Simulation summary

Formula, Symmetry, System, Method, Remark, Result
"AlMe3 adsorbed on aminated monoclinic HfO2(001), with 3.8 bridging NH2 and 3.8 bridging OH per nm²", -, "coverage 0.95 per nm², intact", RPBE-D3//r2SCAN+rVV10, "not checked against measurements; the surface is metastable, as it has a lower form", E(adsorbate/surface) − E(surface) − ½E(Al2Me6) -0.92 eV
isolated neutral Li–Ba atom pair, -, "lowest electronic state found, spin-unrestricted", scalar-relativistic r2SCAN, -, expectation value of the S² operator with the atoms 1.4 Å apart 3.76; expectation value of the S² operator with the atoms 1.5 Å apart 3.76; expectation value of the S² operator with the atoms 1.6 Å apart 3.75; expectation value of the S² operator with the atoms 1.8 Å apart 3.75; expectation value of the S² operator with the atoms 2 Å apart 3.75; expectation value of the S² operator with the atoms 2.2 Å apart 3.75
amorphous SiO2 surface with an OH density of 4.1 nm⁻², -, "reaction O-[C4H12NSi]* + Ru(EtCp)(dmpd) → O-Ru(EtCp)* + [C4H12NSi]dmpd (Ru(EtCp)(dmpd) = (2,4-dimethylpentadienyl)(ethylcyclopentadienyl)ruthenium) at a full inhibitor layer of bis(dimethylamino)dimethylsilane (bound by SiMe2(NMe2)2 + H* → SiC4H12N* + C2H7N; 2.1 per nm²), 1.45 nm² cell", optB88-vdW//r2SCAN+rVV10, "not checked against measurements; from a constrained structure, not a true saddle; one patch of a glass that a learned potential made; the slab has a lower form", transition-state energy relative to the separated reactants 2.86 eV; activation energy from the adsorbed state 3.97 eV
amorphous Ga2O3, -, "O atom (bonded to 3 Ga; 3.06 Å from the defect) at an O vacancy holding two H (charge +2; as one H on metal and a hydroxyl; the missing O was bonded to 4 Ga; nearest metals Ga at 1.8 Å, Ga at 2.1 Å, Ga at 2.2 Å, Ga at 2.4 Å and Ga at 3.3 Å)", r²SCAN, such values missed their lab check; a learned potential made the glass, electric quadrupole coupling constant C_Q of the O-17 nucleus 6.54 MHz; η (EFG) 0.31
amorphous Si3N4 surface with 4.3 NH2 nm⁻² and 4.3 NH nm⁻², -, "reaction N-H* + Si2Cl6 → N-SiCl3* + SiHCl3, 1.16 nm² cell, gas at 10 Pa", transition-state theory on HSE06-D3(BJ)//r2SCAN+rVV10, r2SCAN+rVV10 missed its lab check on sticking probabilities; a higher saddle may lie on the way; includes a surface proton's move; its edge-sharing tetrahedra may be unusually reactive; one patch of a glass that a learned potential made; the slab has a lower form; with estimated vibrations, "log10 of the net rate per site in s⁻¹ at 150 °C, ignoring competing reactions 2.8; log10 of the net rate per site in s⁻¹ at 250 °C, ignoring competing reactions 3.5; log10 of the net rate per site in s⁻¹ at 350 °C, ignoring competing reactions 2.7; log10 of the net rate per site in s⁻¹ at 450 °C, ignoring competing reactions 2.1"
Mo self-diffusion along the Σ5 (210)[001] symmetric tilt grain boundary in bcc Mo, -, -, GGA-PBEsol, the same calculation in r2SCAN missed its lab check; may depend on the cell's width, "Q along [001] (formation + migration) 0.88 eV; Q along [1-20] (formation + migration) 2.24 eV; minimum activation energy over directions, referenced to bulk diffusion -3.34 eV"
hexagonal Y5Ge3C, No. 193, r2SCAN structure, r2SCAN+SOC + Boltzmann transport with a constant mean free path, the same calculation in r2SCAN missed its lab check; so anisotropic that a polycrystal's value can lie far from the mean, apparent carrier density 1/(e·abs(⟨R_H⟩)) at 295 K 0.939 ×10²² cm⁻³; Hall mobility per nanometre of carrier mean free path (T = 295 K) 2.10 cm²/(V s)
the reaction CH2* + O* → CH* + OH* on Ru(10-11), -, -, harmonic transition-state theory on r2SCAN+rVV10//rev-vdW-DF2, the same calculation in rev-vdW-DF2 missed its lab check on barriers, "log10 of the forward rate constant in s⁻¹ at 200 °C, per site at unit coverages 2.2; log10 of the forward rate constant in s⁻¹ at 300 °C, per site at unit coverages 4.2; log10 of the forward rate constant in s⁻¹ at 400 °C, per site at unit coverages 5.5; lg(k_rev/s⁻¹) at 300 °C, site-normalised, unit coverages 0.7"
vacancy V_Se in free-standing ML 2H-WSe2 (4% tensile biaxial strain), -, -, r2SCAN+rVV10+SOC, such values missed their lab check, ε(0/-1) − E_v 1.14 eV; E_c − ε(0/-1) -0.18 eV; defect level ε(0/-1) with respect to the vacuum level -4.12 eV
lone W atom on substrate-free pristine single-layer graphene, -, where it lands, r2SCAN+rVV10, this method missed its lab check, distance from the sheet's mid-plane 2.35 Å
the gas-phase reaction GaCl2(NHEt) → GaCl2 + NHEt, -, -, CCSD(T)//PBE0-D3(BJ), not checked against measurements, bond dissociation enthalpy (BDE) at 298 K 346.9 kJ mol⁻¹
the gas-phase dissociative ionization e⁻ + BHBr2 → BHBr⁺ + Br + 2 e⁻, -, -, ωB97M-V//ωB97X-D3(BJ), not checked against measurements, thermochemical reaction threshold ΔE(0 K) 11.75 eV
amorphous phosphosilicate with a 1:8 phosphorus-to-silicon atom ratio (represented by Si32P4O74), -, "one Cl2 molecule, at one cell's lowest site, centred 3.07 Å from the nearest atom of the undisturbed glass, closest contact Cl to O 3.00 Å, at rest", r2SCAN+rVV10, the glass is a bond-switching model, rigid-host harmonic ω_max of the guest 550 cm^-1; rigid-host harmonic frequency ω of guest mode 2 (in descending order of frequency) 110 cm^-1; 3rd highest harmonic frequency of the guest (host atoms fixed) 100 cm^-1; 4th highest harmonic frequency of the guest (host atoms fixed) 80 cm^-1; 5th highest harmonic frequency of the guest (host atoms fixed) 60 cm^-1; 6th highest harmonic frequency of the guest (host atoms fixed) 50 cm^-1
β-ZrF4(100), -, "reaction Zr(CH3)3* + F* + Al(CH3)3(g) → Zr(CH3)4* + AlF(CH3)2(g) at a top Zr atom (originally bonded to 6 F), 1.54 nm² cell", HSE06-D3(BJ)//r2SCAN+rVV10, not checked against measurements, reaction energy for uptake of the ligand 0.92 eV
gaseous MgCl(OEt), -, name: chloro(ethoxo)magnesium, binary-encounter-Bethe (BEB) theory on Hartree-Fock orbitals with an ωB97M-V threshold, not checked against measurements, total electron-impact ionization cross section at 10 eV 0.0463 Å²; total electron-impact ionization cross section at 12 eV 0.477 Å²; total electron-impact ionization cross section at 15 eV 1.97 Å²; total electron-impact ionization cross section at 20 eV 4.95 Å²; total electron-impact ionization cross section at 30 eV 9.02 Å²; total electron-impact ionization cross section at 50 eV 12.3 Å²
Y2Mo3Si4, P21/c, "r2SCAN structure, axes c < a < b", PBEsol + Boltzmann transport with a constant relaxation time, the same calculation in r2SCAN missed its lab check on Hall coefficients for a constant mean free path, "low-field ordinary Hall constant at 295 K, averaged over field directions (positive if hole-like) -10.8 ×10⁻¹⁰ m³/C"
gaseous GaH3, -, -, RPBE//r2SCAN+rVV10, only r2SCAN+rVV10 has a lab check's verdict, "dimer formation energy from two monomers per dimer, negative if bound -0.95 eV"
"InGaZnO4 (amorphous, low density, 4.75 g/cm³)", -, "O atom (bonded to 1 In and 2 Ga; 2.64 Å from the defect) at interstitial H (charge -1; as H on metal; nearest metals Ga at 1.5 Å, In at 3.0 Å, Ga at 3.2 Å, Ga at 3.4 Å and Ga at 3.5 Å)", LAK on r2SCAN geometries, such values missed their lab check; a learned potential made the glass; usually not the lowest form at this charge, electric quadrupole coupling constant C_Q of the O-17 nucleus 4.96 MHz
SiClI3* dissociation to SiClI2* + I* over the hexagonal MoSi2(10-11) surface with Si termination, -, -, harmonic transition-state theory on rev-vdW-DF2, this method missed its lab check on barriers; the saddle has no imaginary mode on a rigid slab, log10(k_f/s⁻¹) at 200 °C 9.7; log10(k_f/s⁻¹) at 300 °C 10.2; log10(k_f/s⁻¹) at 400 °C 10.6; common logarithm of the reaction probability per molecule striking the surface from the gas at 300 °C -1.4
organosilicate glass (SiCOH) with CH3/Si = 1/3 (Si30C10O55H30 model), -, "reaction Si-CH3 + H2 → Si-H + CH4 of one molecule with one Si-CH3 bond, at one 1.84 Å bond picked as typical, with the attacked Si bonded to 3 O and 1 C, and the leaving C to 3 H and 1 Si at angles of 111°, 111° and 111° to the bond, at the transition state", r2SCAN+rVV10, the glass is a bond-switching model; other bonds change too, imaginary frequency ω_i of the unstable mode in an otherwise rigid glass 1269 cm^-1; Si–C distance for the scissile bond (attacked to departing atom) 2.17 Å; r(Si_attacked–H_mol) for the molecule's attacking atom 1.67 Å; H···H distance (attacking atom of the molecule to transferred atom) 1.13 Å; C···H distance (leaving atom to transferred atom) 1.35 Å
3C-SiC, No. 216, "pair made of antisite C on the Si sublattice and O at the C position, in its lowest form at each charge", DD-r2SCAN, not checked against measurements, "relaxation volume ΔV_rel of the +1 charge state, Fermi energy at the valence band edge -8.2 Å^3; relaxation volume for q = +1, E_F at the CBM -8.5 Å^3; sensitivity of the defect formation energy to biaxial tensile strain in the (001) plane, charge state +1, electron chemical potential at the VBM 161 meV/%; strain sensitivity of the defect formation energy under [110] uniaxial tensile stress, signed minimum over orientations (q = +1, Fermi level at VBM) -4 meV/%; strain coefficient of the formation energy (tension positive) for uniaxial loading along [110] with free lateral relaxation, most positive over orientations, charge +1, Fermi level at E_V 175 meV/%"
non-crystalline In–Ga–Zn oxide with [In]:[Ga]:[Zn] = 1:2:1, -, "O atom (bonded to 3 Ga; 3.28 Å from the defect) at interstitial H (charge -1; as H on metal; nearest metals Zn at 1.8 Å, In at 1.9 Å, Zn at 2.8 Å, Ga at 3.0 Å and Zn at 3.2 Å)", r²SCAN, "not checked against measurements; a learned potential made the glass; usually not the lowest form at this charge; includes a lasting rearrangement of the glass; without the cell's charged background, about 0.2 eV higher per unit of positive charge; with the core hole its sign may differ", O 1s BE shift (initial state only) vs. mean O BE of the defect-free film 0.27 eV; initial-state oxygen 1s core-electron binding energy minus that of the same atom without the defect 0.08 eV
gaseous NFCl2⁺, -, "doublet, cation of: dichlorofluoroamine", ωB97X-D3(BJ), -, zero-point energy correction 0.232 eV
"Ge-Ti co-doped m-Hf0.5Zr0.5O2 (P21/c), 3.12 cat% Ge and 3.12 cat% Ti", -, "stress-free, one quasi-random Hf15Zr15GeTiO64 cell", r2SCAN+rVV10, -, mean static dielectric constant at fixed strain 19.3; lowest principal clamped static permittivity ε^S 15.8; intermediate principal clamped static permittivity ε^S 19.8; highest principal static k value at fixed strain 22.2
"substrate-free HfO2 film 6 cation layers thick, cut parallel to the (101) plane of the tetragonal P42/nmc crystal", -, "indexed on a 3.6 × 3.6 × 5.2 Å cell, 1×2 cell, bare, doped with 2 Y for Hf and 1 O vacancy per 89 Å² cell, dopants in the second cation layer", r2SCAN+rVV10, not checked against measurements; the doped film is only metastable; the k-mesh can miss a band edge, vacuum level on the side nearer the dopants minus the valence band edge energy 6.90 eV; ionization potential on the side away from the dopants 7.26 eV; dopant-side electron affinity 2.13 eV; electron affinity (EA) at the face farther from the dopants 2.49 eV; theoretical band gap (counting any surface states) 4.8 eV
hexagonal GaN, -, "Li at the Ga position, charge -2, no free-carrier scattering, 1e20 defects/cm³, averaged over directions", HSE06 (partly with r2SCAN force constants) + T-matrix and Boltzmann transport, the same calculation in r2SCAN missed its lab check on dopants that give free carriers; the defect's scattering is probably a little low, lattice thermal conductivity at 300 K with a boundary scattering length of 20 nm 16.4 W/(m K); lattice thermal conductivity at 300 K with a boundary scattering length of 100 nm 36.5 W/(m K); lattice thermal conductivity at 300 K with a boundary scattering length of 1000 nm 73.7 W/(m K)
clean (0001) surface of cobalt, -, "etch step ClF3(g) → Cl (on 3 Co) + 3 F (each on 3 Co) (ClF3 breaking its Cl-F bond), 0.84 nm² cell", r2SCAN+rVV10, -, "reaction ZPE change, ΔZPE_rxn (product minus separated reactants) 0.01 eV"
gas-phase reaction HfCp2Cl2 + cyclo[NHSiH2NHSiH2] → Hf(NHSiH2NHSiH2Cl)Cp2Cl, -, second reactant: a molecular model of a silazane ring of two Si; surface modeled: silicon nitride, transition-state theory with Eckart tunneling on PBE0-D3(BJ)//ωB97X-D3(BJ), not checked against measurements; a structure keeps a stray imaginary mode, log10(k_∞/cm³ molecule⁻¹ s⁻¹) at 100 °C -18.5; log10(k_∞/cm³ molecule⁻¹ s⁻¹) at 200 °C -18.1; log10(k_∞/cm³ molecule⁻¹ s⁻¹) at 300 °C -17.8; log10(k_∞/cm³ molecule⁻¹ s⁻¹) at 400 °C -17.6
Cd on free-standing graphene with an O_4 divacancy (O substituting rim carbons), -, where it lands, r2SCAN+rVV10, -, Bader charge of Cd 0.05 e; μ_Cd (Hirshfeld) 0.00 Bohr magnetons; total magnetization 0 Bohr magnetons; shortest Cd–O distance d_min 3.43 Å
"AlN in the flat-layer P6_3/mmc-type hexagonal structure (planarity imposed), 8.33% of cation sites occupied by La", -, "clamped to the wurtzite phase's (0001) plane at -3% biaxial strain, one quasi-random Al44La4N48 cell", HSE06 on r2SCAN+rVV10 geometries, this method missed its lab check, theoretical band gap (counting any defect levels) 3.2 eV
H at the Σ17 (410)[001] symmetric tilt grain boundary in fcc Cu, -, "interstitial, 3.79 solute atoms per nm²", LAK + Landauer transport, the same calculation in r2SCAN missed its lab check on pure metals' clean boundaries; may not be converged, change in specific resistance relative to the clean grain boundary 0.082 fΩ m²; area-specific resistance 0.215 fΩ m²; mean electron reflectance 19.6 %; Landauer G/A 0.9107 ×10¹⁵ S/m²
the aqueous cleavage of the Si-O bond of Si(OH)3-OAl(OH)3⁻ (a cluster model of a silicate of Al) by acid hydrolysis with H3O⁺, -, "3 further explicit waters, etchant at 1 mol/L, associative path", LC-ωPBE-D3(BJ)/SMD//B3LYP-D4, "this method missed its lab check; the change with temperature is unreliable; the metal has fewer neighbors than in many solids, so may react far more easily than its film; the metal may hold too few waters; forms with a further bridge, which can be much lower, were left out", "log10 k (Eyring, per bond, k in s⁻¹, 80 °C, 1 M etchant) 0.5; log10 k (Eyring, per bond, k in s⁻¹, 160 °C, 1 M etchant) 1.4"